Calculated properties

InAlS2 [Ima2], (010) surface, 4.5 Å film; LDA; CBM depth below vacuum 3.7 eV
Mo<sub>4</sub>S<sub>5</sub>Se<sub>2</sub>Te, antimony atom occupying a selenium lattice site (site 2 of 2) in a sheet, 1 out of 8; r2SCAN (remark: doubtful); CBM depth below vacuum 5.1 eV
CsHS2O7 [P-1], (010) surface, 7.6 Å film; HSE06; CBM depth below vacuum 1.8 eV
HfSnPtS<sub>6</sub> [P312], freestanding sheet, 4-layer; optB88-vdW; CBM depth below vacuum 5.2 eV
Ba<sub>2</sub>CaTeO<sub>6</sub>, (110) slab, thickness ≈ 12 Å, S substituted for the outermost O; r2SCAN; CBM depth below vacuum 3.6 eV
PbSnS3 [Pnma], (010) surface, 7.8 Å film; HSE06; CBM depth below vacuum 3.5 eV
SnPtO4, neutral O vacancy (next to 1 Pt and 2 Sn) in a sheet, 36-atom cell; HSEsol (remark: doubtful); CBM depth below vacuum 5.1 eV
silver aluminium telluride [Pmn2<sub>1</sub>], (110) face, 7.9 Å thin film; v2-sregTM; CBM depth below vacuum 4.0 eV